With r2SCAN, we obtain for B for Si in the film (site 2, with 4 Ti and 4 Si as neighbours) at a contact of amorphous Ti0.50Si0.50 on Si, sample 3 a V_doped − V_undoped of -5.38 Å^3, an energy retained once the dopant has been removed of 0.00040 eV and an absolute residual volume change after dopant removal of 0.14 Å^3.
With r2SCAN, we obtain for B substituting for Si in atomic layer 1 (site 3, coordinated by 2 Ti, 1 Ge and 2 Si) in sample 16 of an amorphous Ti0.50(Si,Ge)0.50 contact on Si0.5Ge0.5 a V_doped − V_undoped of -13.0 Å^3, an energy retained once the dopant has been removed of 0.0012 eV and an absolute residual volume change after dopant removal of 0.47 Å^3.
With r2SCAN, we obtain for the P-doped a-Pt0.50Si0.50/Si contact (sample 3, dopant on Si site 1 in plane 3, with 4 Si neighbors) a V_doped − V_undoped of -1.63 Å^3, an energy retained once the dopant has been removed of 0.00042 eV and an absolute residual volume change after dopant removal of 0.010 Å^3.
With r2SCAN, we obtain for a-Ni0.50(Si,Ge)0.50/Si0.5Ge0.5 (contact sample 3, dopant: Sb on Ge, plane 3, site 2, NN: 3 Ge, 1 Si) a V_doped − V_undoped of 5.91 Å^3, an energy retained once the dopant has been removed of 0.00052 eV and an absolute residual volume change after dopant removal of 0.057 Å^3.
Calculations on substitutional Al on Si site 4 (2 Co and 3 Si neighbors) in layer 2 of the a-Co0.50Si0.50/Si interface (sample 1) with r2SCAN yield a V_doped − V_undoped of 3.56 Å^3, an energy retained once the dopant has been removed of -9e-05 eV and an absolute residual volume change after dopant removal of 0.0042 Å^3.
With r2SCAN, we obtain for substitutional P on Si site 1 (2 Ge and 2 Si neighbors) in layer 4 of the a-Ti0.62(Si,Ge)0.38/Si0.5Ge0.5 interface (sample 2) a V_doped − V_undoped of 0.329 Å^3, an energy retained once the dopant has been removed of 0.00051 eV and an absolute residual volume change after dopant removal of 0.065 Å^3.
Calculations on the Ga-doped a-Ti0.33Si0.67/Si contact (sample 2, dopant on Si site 1 in plane 3, with 4 Si neighbors) with r2SCAN yield a V_doped − V_undoped of -1.76 Å^3, an energy retained once the dopant has been removed of 0.00031 eV and an absolute residual volume change after dopant removal of 0.18 Å^3.
With r2SCAN, we obtain for Sn for Si in plane 2 (site 1, with 4 Si as neighbours) at a contact of amorphous Mo0.33Si0.67 on Si, sample 2 a V_doped − V_undoped of 8.11 Å^3, an energy retained once the dopant has been removed of 0.00059 eV and an absolute residual volume change after dopant removal of 0.046 Å^3.
Calculations on the Ge-site Ga impurity in the amorphous overlayer of the Ti0.50(Si,Ge)0.50/Si0.5Ge0.5 contact (wide sample #3, site #17, neighbors Ti ×5, Ge ×1, Si ×3) with r2SCAN yield a V_doped − V_undoped of 0.285 Å^3, an energy retained once the dopant has been removed of 0.00036 eV and an absolute residual volume change after dopant removal of 0.30 Å^3.
With r2SCAN, we obtain for the aluminum atom replacing silicon at film site 1, with 2 titanium and 2 silicon neighbours, in wide sample 9 of an amorphous Ti0.50Si0.50 contact to silicon a V_doped − V_undoped of 2.66 Å^3, an energy retained once the dopant has been removed of 0.00066 eV and an absolute residual volume change after dopant removal of 0.035 Å^3.
Calculations on a-Ni0.50(Si,Ge)0.50/Si0.5Ge0.5 (contact sample 3, dopant: As on Ge, plane 3, site 2, NN: 3 Ge, 1 Si) with r2SCAN yield a V_doped − V_undoped of 0.577 Å^3, an energy retained once the dopant has been removed of 0.00058 eV and an absolute residual volume change after dopant removal of 0.059 Å^3.
Calculations on the S-doped a-Ti0.50Si0.50/Si contact (sample 8, dopant on Si site 13 in the film, coordination 6 Ti + 1 Si) with r2SCAN yield a V_doped − V_undoped of 0.542 Å^3, an energy retained once the dopant has been removed of 0.00071 eV and an absolute residual volume change after dopant removal of 0.081 Å^3.
Calculations on the As-doped a-Pt0.50Si0.50/Si contact (sample 2, dopant on Si site 4 in plane 2, with 4 Si neighbors) with r2SCAN yield a V_doped − V_undoped of 3.62 Å^3, an energy retained once the dopant has been removed of 0.00065 eV and an absolute residual volume change after dopant removal of 0.27 Å^3.
Calculations on the Se-doped a-Ti0.50Si0.50/Si contact (sample 14, dopant on Si site 1 in plane 3, with 4 Si neighbors) with r2SCAN (remark: the film changed) yield a V_doped − V_undoped of 20.6 Å^3, an energy retained once the dopant has been removed of -0.086 eV and an absolute residual volume change after dopant removal of 4.2 Å^3.
Calculations on the Sn-doped a-Ni0.50Si0.50/Si contact (sample 4, dopant on Si site 3 in plane 5, with 4 Si neighbors) with r2SCAN yield a V_doped − V_undoped of 7.04 Å^3, an energy retained once the dopant has been removed of 0.00014 eV and an absolute residual volume change after dopant removal of 0.18 Å^3.
Calculations on a-Ti0.62(Si,Ge)0.38/Si0.5Ge0.5 (contact sample 1, dopant: C on Ge, plane 2, site 2, NN: 2 Ge, 2 Si) with r2SCAN yield a V_doped − V_undoped of -17.6 Å^3, an energy retained once the dopant has been removed of -0.00015 eV and an absolute residual volume change after dopant removal of 0.25 Å^3.
With r2SCAN, we obtain for the Sb-doped a-Ti0.50Si0.50/Si contact (sample 6, dopant on Si site 1 in the film, coordination 2 Ti + 4 Si) a V_doped − V_undoped of 9.65 Å^3, an energy retained once the dopant has been removed of 0.00099 eV and an absolute residual volume change after dopant removal of 0.089 Å^3.
With r2SCAN, we obtain for substitutional As at the Ge site with 8 Ti and 1 Si neighbours (site 7) in the amorphous layer of the a-Ti0.62(Si,Ge)0.38/Si0.5Ge0.5 contact (sample 1) a V_doped − V_undoped of -0.729 Å^3, an energy retained once the dopant has been removed of 0.00060 eV and an absolute residual volume change after dopant removal of 0.051 Å^3.
With r2SCAN, we obtain for Sb_Si on the film side of the a-Ti0.50(Si,Ge)0.50/Si0.5Ge0.5 contact (wide sample 4, site 22, neighbors: 7 Ti + 1 Ge + 1 Si) a V_doped − V_undoped of 4.61 Å^3, an energy retained once the dopant has been removed of 6e-05 eV and an absolute residual volume change after dopant removal of 0.053 Å^3.
With r2SCAN, we obtain for the B-doped a-Hf0.50Si0.50/Si contact (sample 1, dopant on Si site 2 in plane 4, with 4 Si neighbors) a V_doped − V_undoped of -10.7 Å^3, an energy retained once the dopant has been removed of 0.00070 eV and an absolute residual volume change after dopant removal of 0.19 Å^3.
Calculations on sample 17 of the junction between amorphous Ti0.50Si0.50 and the underlying Si with one P atom in an interstice of the film (site 3, coordination shell of 4 Ti and 4 Si) with r2SCAN yield a V_doped − V_undoped of 11.6 Å^3, an energy retained once the dopant has been removed of 0.00021 eV and an absolute residual volume change after dopant removal of 0.069 Å^3.
With r2SCAN, we obtain for the tin dopant at void site 2, surrounded by 3 Ti and 6 Si atoms, in an amorphous Ti0.50Si0.50 contact layer on silicon (wide sample 7) a V_doped − V_undoped of 22.1 Å^3, an energy retained once the dopant has been removed of 0.0014 eV and an absolute residual volume change after dopant removal of 0.044 Å^3.
With r2SCAN, we obtain for substitutional P on Si site 2 (1 Zr and 4 Si neighbors) in layer 2 of the a-Zr0.50Si0.50/Si interface (sample 2) a V_doped − V_undoped of -3.03 Å^3, an energy retained once the dopant has been removed of 0.00077 eV and an absolute residual volume change after dopant removal of 0.032 Å^3.
Calculations on As in a void of the film (site 2, with 4 Zr and 3 Si as neighbours) at a contact of amorphous Zr0.50Si0.50 on Si, sample 2 with r2SCAN yield a V_doped − V_undoped of 7.94 Å^3, an energy retained once the dopant has been removed of 0.00069 eV and an absolute residual volume change after dopant removal of 0.098 Å^3.
With r2SCAN, we obtain for a-Ti0.33(Si,Ge)0.67/Si0.5Ge0.5 (contact sample 4, dopant: Se on Ge, plane 5, site 3, NN: 1 Ge, 3 Si) a V_doped − V_undoped of 6.44 Å^3, an energy retained once the dopant has been removed of 0.0016 eV and an absolute residual volume change after dopant removal of 0.18 Å^3.
With r2SCAN, we obtain for substitutional S on Si site 1 (1 Ge and 3 Si neighbors) in layer 2 of the a-Ti0.33(Si,Ge)0.67/Si0.5Ge0.5 interface (sample 4) a V_doped − V_undoped of 12.8 Å^3, an energy retained once the dopant has been removed of 8e-05 eV and an absolute residual volume change after dopant removal of 0.22 Å^3.
With r2SCAN, we obtain for the As-doped a-Ti0.50Si0.50/Si contact (sample 26, dopant on Si site 4 in plane 4, with 4 Si neighbors) a V_doped − V_undoped of 4.25 Å^3, an energy retained once the dopant has been removed of 0.0011 eV and an absolute residual volume change after dopant removal of 0.27 Å^3.